DFT results

a shorted capacitor of polar (Pca21) Hf0.5Zr0.5O2 (001) between Mo(110) electrodes, 8 cation planes thick, ordered alloy, bcc Mo strained to fit the film, abrupt single-domain model, polarization counted from cubic fluorite, with 1/2 O removed and 1/2 N added for each outermost cation at its top interface, polarized away from the top interface, at the interface that the polarization points away from
functional: r2SCAN+rVV10
remark: not checked against measurements
density of atomic contacts across the interface between film-side N and electrode-side Mo: 11.4 per nm²
smallest interatomic separation between film-side N and electrode-side Mo: 2.07 Å
average N(film)–Mo(electrode) bond length: 2.15 Å
density of atomic contacts across the interface between film-side O and electrode-side Mo: 11.4 per nm²
smallest interatomic separation between film-side O and electrode-side Mo: 2.08 Å
average O(film)–Mo(electrode) bond length: 2.22 Å